DFT results

Ge$_{4}$Si$_{11}$C (Pm, monoclinic)
functional: r2SCAN meta-GGA
average DOS within approximately ±0.4 eV of the Fermi level: 0.055 states/eV per atom

Ba$_{2}$IrMnO$_{6}$ (Fm$\bar{3}$m, cubic)
functional: r2SCAN+rVV10
average DOS within approximately ±0.4 eV of the Fermi level: 0.393 states/eV per atom
near-E$_{F}$ spin polarization: -23.21 %
largest atomic spin magnetic moment: 3.381 μ_B

Pd$_{12}$CuSn$_{3}$ (P4/mmm, tetragonal), neutral antisite Cu on the Pd sublattice (site 2 of 5), 32-atom cell
functional: DFT (PBEsol)
average DOS within approximately ±0.4 eV of the Fermi level: 0.651 states/eV per atom

Hf2TaMoNb2 (Imma)
functional: TM
average DOS within approximately ±0.4 eV of the Fermi level: 1.300 states/eV per atom

MgLa$_{3}$Al$_{2}$ (P$\bar{3}$m1, trigonal), neutral Al vacancy defect (site 3 of 3), 48-atom cell
functional: HSE06 hybrid DFT
average DOS within approximately ±0.4 eV of the Fermi level: 0.617 states/eV per atom

Ti5SeS3 (Cm)
functional: r2SCAN meta-GGA
average DOS within approximately ±0.4 eV of the Fermi level: 0.721 states/eV per atom
enthalpy of mixing ΔH$_{mix}$ from the I4/m end members Ti$_{5}$Se$_{4}$ and Ti$_{5}$S$_{4}$: 1.910 meV/atom

Co$_{2}$Pt$_{2}$Ni$_{3}$ (R3m, rhombohedral)
functional: r2SCAN+rVV10
average DOS within approximately ±0.4 eV of the Fermi level: 1.006 states/eV per atom
near-E$_{F}$ spin polarization: -69.93 %
largest atomic spin magnetic moment: 2.084 μ_B

RhPt$_{2}$Zn$_{4}$ (I4/mmm, tetragonal)
functional: MS-B86bl
average DOS within approximately ±0.4 eV of the Fermi level: 0.281 states/eV per atom

Cr3Si-type Mo$_{3}$Sn
functional: r2SCAN+D3(BJ)-ATM+SOC
average DOS within approximately ±0.4 eV of the Fermi level: 0.547 states/eV per atom

Zr$_{12}$NiSi$_{11}$ (Imm2, orthorhombic)
functional: DFT-LDA
average DOS within approximately ±0.4 eV of the Fermi level: 0.456 states/eV per atom

In$_{4}$AlN$_{2}$As$_{3}$ (Cm, monoclinic), Si incorporated on the In sublattice (next to 4 As), 1 in 12
functional: GAM
average DOS within approximately ±0.4 eV of the Fermi level: 0.109 states/eV per atom

HfZrTi$_{2}$C$_{2}$N$_{2}$ (C2/m, monoclinic)
functional: HSE06 hybrid DFT
average DOS within approximately ±0.4 eV of the Fermi level: 0.264 states/eV per atom